Compound  Space group  System  Method  Result
HfSnO4 (hafnium tin oxide)  P4/mmm  -  GW (G0W0 from PBE)  calculated band gap Eg 1.89 eV
In2Ga3P3As2  Cm  (100) biaxial strain, ε = -0.75%  HSE06@PBE  calculated band gap Eg 1.21 eV
ω-Ti  -  (10-10) biaxial strain, ε = +1%  DFT-LDA  DOS within ~0.2 eV of EF 1.026 states/eV per atom
pyrite-type HAlO2  -  +1.6% uniaxial deformation along [001]  DFT (PBEsol)  calculated smallest valence-to-conduction band gap at the same k-point 5.271 eV